Simulation summary

monolayer MoS2 + 11.5 O/nm² adsorbed, reaction O(g) → O(surface), in-plane supercell area: 1.40 nm2 by HSE06//r2SCAN+rVV10 (remark: not checked against measurements; a rebuilt layer, which a real surface needn't reach) → mean reaction energy (from zero up to this coverage) -3.69 eV
layered hexagonal (held flat) GaN with Mg on 12.5% of the cation sites and Zr on 12.5% of the cation sites, stress-free, one quasi-random Ga36Mg6Zr6N48 cell by HSE06 on r2SCAN+rVV10 geometries (remark: not checked against measurements) → energy relative to the wurtzite phase 277.5 meV per formula unit
single gas-phase pair of neutral Rh and Cd atoms, state: lowest found, energy reference: free atoms by scalar-relativistic r2SCAN (remark: not checked against measurements) → interaction energy (2.4 Å apart) -0.727 eV
layered hexagonal GaN with Zr donors on 6.25% of the cation sublattice and compensating metal-site vacancies on 2.08% of it, flat layers imposed, σ = 0, single SQS configuration, Ga44Zr3N48 by HSE06 on r2SCAN+rVV10 geometries (remark: not checked against measurements) → energy relative to the wurtzite phase 380.7 meV per formula unit
a-InGaZnO4 (cooling rate 3 K/ps), In atom (bonded to 6 O; 2.82 Å from the defect) at interstitial H (charge -1; as a hydroxyl; nearest metals Zn at 2.3 Å, Ga at 2.3 Å, In at 2.5 Å, Ga at 2.8 Å and In at 2.8 Å) by DFT-r2SCAN (remark: not checked against measurements; a learned potential made the glass; it may ionize in a larger cell; metals trap two of the electrons, and in HSE06 such forms are almost never as stable as charge +1; without the cell's charged background, about 0.2 eV higher per unit of positive charge; with the core hole its sign may differ) → initial-state In 1s binding-energy shift (relative to its element's mean in the defect-free film) -0.19 eV, initial-state In 1s binding-energy shift (relative to the same atom without the defect) -0.07 eV
arsenic-substituted AlN in the wurtzite structure at an anion-site concentration of 8.33%, σ = 0, Al48N44As4 supercell by r2SCAN+rVV10 (remark: not checked against measurements) → lattice constant a 3.176 Å, lattice constant c 5.083 Å
the reaction CCHCCHO* → CCHCCO* + H* on Ru(10-11) by optB88-vdW//rev-vdW-DF2 (remark: the same calculation in rev-vdW-DF2 missed its lab check) → activation barrier from the adsorbed reactant 0.71 eV
Si(110) with a full monolayer of H, one bound to each top Si atom, F atom (bonded to Si of the surface; one of 2 alike) of reacted XeF2 (split into Xe (with no bond to the surface) and 2 × F (on Si)), at a coverage of 0.80/nm² by r2SCAN on r2SCAN+rVV10 geometries (remark: other products may be lower) → Bader charge of F (ground state) -0.86 e, Bader charge of F (with the core hole, counting its charge) -0.06 e, adsorbate's gain of Bader electrons with the core hole (which overstates the charge transfer) 0.20
BaAu2Sb2 [P21/m], r2SCAN-optimized geometry with lattice parameters b < a < c by r2SCAN + Boltzmann transport with a constant mean free path (remark: this method missed its lab check; without dispersion, so weakly bound layers or chains may lie too far apart; so anisotropic that a polycrystal's value can lie far from the mean) → apparent carrier density from the size of the mean Hall coefficient at 295 K 1.82 ×10²² cm⁻³, Hall mobility at 295 K per nm of mean free path 1.45 cm²/(V s)
oxidative addition RhCl3(g) + HCl(g) → RhHCl4(g) by transition-state theory with Eckart tunneling on PBE0-D3(BJ)//ωB97X-D3(BJ) (remark: the same calculation in ωB97M-V missed its lab check on rates; a ground state's spin is unsure; needs a change of spin, so may be far slower; may be far slower at low pressure; a path in another spin may be far faster) → log10 of the rate constant in cm³ molecule⁻¹ s⁻¹ (100 °C, triplet path, high-pressure limit) -23.7, log10 of the rate constant in cm³ molecule⁻¹ s⁻¹ (200 °C, triplet path, high-pressure limit) -21.3, log10 of the rate constant in cm³ molecule⁻¹ s⁻¹ (300 °C, triplet path, high-pressure limit) -19.6, log10 of the rate constant in cm³ molecule⁻¹ s⁻¹ (400 °C, triplet path, high-pressure limit) -18.4
H-covered GaN(0001) surface, reaction SiH2(g) + H* → SiH3* (insertion in a surface bond) at a surface Ga atom, θ_H = 0.75 ML, cell area 1.05 nm² by r2SCAN+rVV10 (remark: a structure isn't fully relaxed) → zero-point correction to the transition-state energy (relative to the separated reactants) 0.10 eV, zero-point correction to the adsorption energy before reaction 0.11 eV, zero-point correction to the reaction energy (from the separated reactants to the product) 0.16 eV
gaseous RuH(acac)2Cl(CO), acac: acetylacetonate by ωB97X-D3(BJ) (remark: a species has a lower, rearranged form) → dipole moment 5.77 D
gas-phase dissociative electron attachment e⁻ + Si(OH)2(OEt)2 → Si(OH)2(OEt) + OEt⁻ by PBE0-D3(BJ)//ωB97X-D3(BJ) (remark: not checked against measurements) → thermochemical threshold energy at 0 K 3.52 eV
quartz (silicon(IV) oxide) [P3221], interstitial Pt, total magnetic moment 1 μB for q = -1 and 0 μB for q = -2, metastable configuration at q = -1 by DFT-r2SCAN (remark: one charge is never the lowest (negative U); such barriers missed their lab check, and real ones can be far lower) → classical capture barrier from the configuration-coordinate curves (electron capture at charge -1) 1.36 eV, Marcus capture barrier (electron capture at charge -1) 1.10 eV, Marcus capture barrier (hole capture at charge -2) 1.72 eV
Ag [Fm-3m], free-standing 3.05 nm thick (110) film, 21 atomic layers, 300 K, current along [1-10], by projection on atomic spheres by DFT-r2SCAN → share of the ballistic conductance (layer 7 from the top) 4.8 %, share of the ballistic conductance (layer 8 from the top) 4.8 %, share of the ballistic conductance (layer 9 from the top) 4.8 %, share of the ballistic conductance (layer 10 from the top) 4.8 %, share of the ballistic conductance (layer 11 from the top) 4.8 %
a-MoO3 with 4.1 OH/nm² (Mo native oxide model), tricarbonyl(1,3-cyclohexadiene)ruthenium adsorbed, 1.46 nm² periodic slab model by r2SCAN+rVV10 (remark: an electron probably moves on adsorption; one patch of a glass that a learned potential made) → shortest distance from the molecule's O to the surface's H 2.15 Å, net Bader charge of the adsorbed molecule 0.12 e
gas-phase reaction TiI2 → TiI + I by a collision-limit estimate on ωB97M-V//PBE0-D3(BJ) (remark: not checked against measurements; unsure, as CCSD(T) disagrees) → log10 of an upper bound on the high-pressure rate constant in s⁻¹ (200 °C) -20.8, log10 of an upper bound on the high-pressure rate constant in s⁻¹ (300 °C) -14.3, log10 of an upper bound on the high-pressure rate constant in s⁻¹ (400 °C) -9.8
single gas-phase pair of neutral Be and Cs atoms, lowest-energy electronic solution found by scalar-relativistic r2SCAN → highest occupied orbital energy (0.4 Å apart) -2.45 eV, highest occupied orbital energy (0.45 Å apart) -1.45 eV, highest occupied orbital energy (0.5 Å apart) -1.68 eV, highest occupied orbital energy (0.6 Å apart) -2.72 eV, highest occupied orbital energy (0.7 Å apart) -2.71 eV, highest occupied orbital energy (0.8 Å apart) -3.15 eV
gas-phase abstraction Ru(cymene)(chd) + OH → Ru(cyclo[C(CH(CH3)2)CHCHC(CH2)CHCH])(chd) + H2O, chd: 1,3-cyclohexadiene, cymene: p-cymene by PW6B95-D3(BJ)//ωB97X-D3(BJ) (remark: the same calculation in ωB97M-V missed its lab check on activation energies) → activation enthalpy at 298 K (from separated reactants, doublet path) -58.9 kJ/mol
Si-site Mo at the commensurate tetragonal MoSi2(110)/TiN(111) heterointerface, Ti-terminated on the TiN side, substituting on the most open Si site, one antisite atom per 0.71 nm², matched at 4:9 surface cells, rotated by 0.1°, TiN strained by 0.9% and 0.6% by DFT-r2SCAN (remark: not checked against measurements; an idealized interface, with no sites tried inside the TiN) → segregation energy from a substitutional site in bulk MoSi2 (negative if bound) -2.16 eV
gas-phase reaction AlCl2(NMe2) → AlCl(NMe2) + Cl by r2SCAN-D4//PBE0-D3(BJ) (remark: not checked against measurements) → bond dissociation enthalpy at 298 K 486.1 kJ/mol
CHCC on Si-terminated CoSi2(111) by rev-vdW-DF2 → shortest bond from adsorbate C to surface Si 1.84 Å, shortest bond from adsorbate C to surface Co 2.05 Å, longest C-C bond length within the adsorbate 1.51 Å, C-H bond length within the adsorbate 1.09 Å
the aqueous oxidation of the Ge-Ge bond of GeF3-GeH3 (a cluster model of germanium) by H2O2, 3 further explicit waters, etchant at 1 mol/L, multistep oxidation by LC-ωPBE-D3(BJ)/SMD//B3LYP-D4 (remark: this method missed its lab check; the vibrations don't confirm a saddle) → Gibbs energy of the second transition state relative to the separated reactants (Ge-O forms and 2 H transfers, 25 °C) 71.9 kJ/mol
CH3CH2CH2CH2 adsorbate on Ir(111) by rev-vdW-DF2 (remark: this method missed its lab check) → formation energy (against CH4(g) and H2(g)) 1.80 eV
gas-phase dissociative electron attachment e⁻ + Nb(NtBu)H → Nb(NtBu) + H⁻ by r2SCAN-D4//ωB97X-D3(BJ) (remark: not checked against measurements) → thermochemical threshold energy at 0 K 2.09 eV
bare Cu(100) substrate, ordered monolayer of the phosphonic acid C8H19O3P (R-PO(OH)2 → RPO3* + H2, R = octyl), 3.94 molecules per square nanometre, with 1 in the computational cell by optB88-vdW on rev-vdW-DF2 geometries (remark: not checked against measurements) → reaction energy per molecule (from the uncoated surface and the gas, negative if favourable) -2.27 eV
bare Mo(110) substrate, ordered monolayer of the carboxylic acid C12H24O3 (R-COOH → RCOO* + ½ H2, R = 11-hydroxyundecyl), 4.09 molecules per square nanometre, with 2 in the computational cell by optB88-vdW on rev-vdW-DF2 geometries (remark: this kind of calculation missed its lab check; such changes were mostly too negative; noisy by about 0.05 eV; a carboxylate has bent over, and binds through its carbon too) → change in work function on coating -1.25 eV
an isolated pair of neutral Lu and Os atoms, lowest electronic state found, relative to the separate atoms by scalar-relativistic CCSD(T) (remark: not checked against measurements) → interaction energy (0.8 Å apart) 769.0 eV, interaction energy (0.9 Å apart) 443.3 eV, interaction energy (1 Å apart) 260.6 eV
Si(nPr)Cl3 adsorbed on hydroxylated anatase TiO2(001), with 4.7 terminal OH per nm², adsorbed without dissociation, 0.78/nm² by ωB97M-V//r2SCAN+rVV10 (remark: not checked against measurements; the real surface's reconstruction is left out) → adsorption energy (negative if bound) -0.85 eV
reaction tmeda* → CH3N(CH2)CH2CH2N(CH3)CH3* + H* on Ni/Si-terminated NiSi(111), tmeda: tetramethylethylenediamine by RPBE//rev-vdW-DF2 (remark: not checked against measurements) → reaction energy (each species adsorbed separately) -0.24 eV
the gas-phase reaction SeH(NMe2) → SeH2 + MeN=CH2 by ωB97M-V//PBE0-D3(BJ) (remark: not checked against measurements) → reaction enthalpy at 298 K 20.7 kJ/mol, Gibbs energy of reaction at 298 K and 1 bar -27 kJ/mol, Gibbs energy of reaction at 500 K and 1 bar -59 kJ/mol, Gibbs energy of reaction at 700 K and 1 bar -91 kJ/mol
gaseous IrClBr2, name: dibromochloroiridium by B2GP-PLYP-D3(BJ)//ωB97X-D3(BJ) (remark: not checked against measurements; a ground state's spin is unsure) → adiabatic ionization energy 9.08 eV, adiabatic electron affinity 3.32 eV, anion vertical detachment energy 3.55 eV